First-principles data

PBEsol+D3(BJ) predicts that Zn3LaGe (No. 42) has a D(E) averaged from about 0.4 eV below to about 0.4 eV above EF of 0.289 states/eV per atom. HISS gives a neutral Se vacancy defect (site 6 of 9) in Pt4HfSe9Te (No. 156) (supercell of 45 atoms) a D(E) averaged from about 0.4 eV below to about 0.4 eV above EF of 0.149 states/eV per atom. HSE06 gives a Ge-on-Sn substitution in Sn2AgAu7Sb2 (No. 12) (substitution level 1/8) a D(E) averaged from about 0.4 eV below to about 0.4 eV above EF of 0.311 states/eV per atom. MS-B86bl gives Au3CuIn2 (P4mm) a D(E) averaged from about 0.4 eV below to about 0.4 eV above EF of 0.327 states/eV per atom. rev-vdW-DF2 predicts that TaNbS4 (Pm) (remark: doubtful: the cells may differ in a second way, such as a distortion that only some of them made, so their differences needn't come from the stated change) has a D(E) averaged from about 0.4 eV below to about 0.4 eV above EF of 0.674 states/eV per atom and a mixing enthalpy with respect to R3m TaS2 and R3m NbS2 of -2.338 meV/atom. r2SCAN gives neutral H at an interstitial site in ZnAg2Ca3 (No. 65) (supercell of 24 atoms) a D(E) averaged from about 0.4 eV below to about 0.4 eV above EF of 0.623 states/eV per atom. TM predicts that the neutral Mo self-interstitial in MoReV2S8 (No. 25) (supercell of 24 atoms) has a D(E) averaged from about 0.4 eV below to about 0.4 eV above EF of 0.316 states/eV per atom, a spin polarization near the Fermi level of 4.68 %, a total spin magnetic moment of the cell of 3.816 μB and a maximum site-projected spin moment of 2.227 μB. HSE06 predicts that a Pd-on-Cu substitution (10-fold site) in Al5Cu3Ir2 (No. 12) (substitution level 1/12) has a D(E) averaged from about 0.4 eV below to about 0.4 eV above EF of 0.255 states/eV per atom.